DFT results

- PtCuBe2 (space group Fm-3m): GGA-PBEsol heat of formation -0.48 eV/atom
- Pb2WO5 (space group C2/c): r²SCAN electron effective mass 1.03 m_0
- Na3La3Sn2Se8 (space group C2): HSE magnetic moment per atom 0.00 μB per atom
- CrB-type NbB (space group Cmcm, #63): r²SCAN minimum directional plasma frequency 4.20 eV, free-carrier plasma frequency along the direction where it is highest 5.28 eV, rms Fermi velocity 6.82 10⁵ m/s, bulk resistivity times mean free path, ρ0λ 14.4 10⁻¹⁶ Ω m², ρ × λ (best axis) 12.7 10⁻¹⁶ Ω m², ρλ along the worst axis 19.0 10⁻¹⁶ Ω m²
- Ag3I2Cl (space group Imm2): r2SCAN+rVV10 volume per atom 31.2 Å³ per atom
- Ce₂SbON (space group Cmme, #67): HSE calculated VBM–CBM gap 0.33 eV
- Sr2FeSi2O7 (space group P-421m): r²SCAN density 3.92 g/cm³, formation energy ΔEcp relative to the most competing phases 29 meV atom⁻¹, cohesive energy of the solid 6.06 eV/atom
- AgMgF₃ (space group R3̄, #148): DD-r2SCANH with spin-orbit coupling difference between the lowest direct and fundamental band gaps (E_dir − Eg) in DD-r2SCANH 0.00 eV
- CsAgPdCl₆ (space group F4̄3m, #216): r2SCAN, averaged at 300 K average hole effective mass 0.587 m_0
- Ni5Al3 (space group Cmmm): r²SCAN current spin polarization (I_maj − I_min)/(I_maj + I_min) 0.0 %, minimum directional plasma frequency 3.35 eV, free-carrier plasma frequency along the direction where it is highest 4.50 eV, bulk resistivity times mean free path, ρ0λ 12.7 10⁻¹⁶ Ω m², ρ × λ (best axis) 10.7 10⁻¹⁶ Ω m², ρλ along the worst axis 18.8 10⁻¹⁶ Ω m²
- NaHfZrTe₃ (space group R3m, #160): r²SCAN density 7.15 g/cm³, formation energy ΔEcp relative to the most competing phases 51 meV atom⁻¹, cohesive energy of the solid 4.31 eV/atom, DOS(EF) 0.49 per eV per atom
- K₂Hf(BO₃)₂ (space group P3̄, #147): HSE06, on the structure from r2SCAN ion-clamped dielectric constant from the HSE06 hybrid functional 2.70
- NaAl2Si2 (space group P-3m1): r²SCAN calculated VBM–CBM gap 0.00 eV
- AgScS₂ (space group Pnma, #62): r²SCAN calculated Kane energy at the minimum direct band gap 0.10 eV
- Li₂Cu₃Be (space group R3̄m, #166): PBEsol with the coupling to phonons Sommerfeld coefficient 6.14 mJ/(mol K²)
- KY(CO₃)₂ (space group P312, #149): r²SCAN εs 6.4